Computed values

| formula | case | theory | remark | lower limit of log10 of the uptake-rate ratio Ru(0001)/HfO2 at 150 °C | lower limit of log10 of the uptake-rate ratio Ru(0001)/HfO2 at 250 °C | upper limit of the log10 uptake-rate ratio Ru(0001)/HfO2 at 150 °C | upper limit of the log10 uptake-rate ratio Ru(0001)/HfO2 at 250 °C |
|---|---|---|---|---|---|---|---|
| bare Ru(0001) as against amorphous HfO2 with 6.7 × 10¹⁴ OH/cm² | initial uptake of bis(ethylcyclopentadienyl)ruthenium after the inhibitor butanal (100 Pa; a layer with a one-molecule gap in each cell wherever it stays), precursor pressure of 10 Pa | transition-state theory on optB88-vdW//r2SCAN+rVV10 (no better than guessing on published processes) | r2SCAN+rVV10 missed its lab check on sticking probabilities; first steps on ideal surfaces, not a film's selectivity; one patch of a glass that a learned potential made; the limits are for a further step that takes 1 s or no time; this approach missed its lab check on selectivity; uptake on HfO2 is rough; uptake on Ru(0001) may be too high | 0.0 | 0.0 | 13.0 | 10.7 |